Crystal, System, Theory, Remark, Result
metal-ferroelectric-metal stack of (001)-oriented P4mm PbTiO3 and Rh(001) electrodes at zero bias, "17 cation planes thick, ending in TiO2, fcc Rh strained to fit the film, abrupt single-domain model, at the interface that the polarization points away from", r2SCAN+rVV10, not checked against measurements, 2D density of O(film)···Rh(electrode) close contacts 13.3 per nm²; length of the shortest contact between oxygen in the film and rhodium in the electrode 2.03 Å; ⟨d⟩ of O(film)–Rh(electrode) contacts 2.03 Å; 2D density of Ti(film)···Rh(electrode) close contacts 26.6 per nm²; length of the shortest contact between titanium in the film and rhodium in the electrode 2.99 Å; ⟨d⟩ of Ti(film)–Rh(electrode) contacts 2.99 Å
wurtzite-phase ZnO(0001) layer between two rhodium (111) contacts held at the same potential, "8 cation planes thick, fcc Rh strained to fit the film, abrupt single-domain model, at the interface that the polarization points away from", r2SCAN+rVV10, not checked against measurements, 2D density of O(film)···Rh(electrode) close contacts 11.1 per nm²; length of the shortest contact between oxygen in the film and rhodium in the electrode 2.15 Å; ⟨d⟩ of O(film)–Rh(electrode) contacts 2.16 Å; 2D density of Zn(film)···Rh(electrode) close contacts 22.2 per nm²; length of the shortest contact between zinc in the film and rhodium in the electrode 2.67 Å; ⟨d⟩ of Zn(film)–Rh(electrode) contacts 3.06 Å
(001)-oriented ferroelectric KNbO3 film (P4mm) sandwiched between short-circuited rhodium-terminated RhAl(001) electrodes, "17 cation planes thick, ending in KO, CsCl-type RhAl strained to fit the film, abrupt single-domain model, at the interface that the polarization points away from", r2SCAN+rVV10, not checked against measurements; the electrode is strained by up to 5.6%, 2D density of O(film)···Rh(electrode) close contacts 6.3 per nm²; length of the shortest contact between oxygen in the film and rhodium in the electrode 2.00 Å; ⟨d⟩ of O(film)–Rh(electrode) contacts 2.00 Å; 2D density of K(film)···Rh(electrode) close contacts 31.7 per nm²; length of the shortest contact between potassium in the film and rhodium in the electrode 2.60 Å; ⟨d⟩ of K(film)–Rh(electrode) contacts 3.46 Å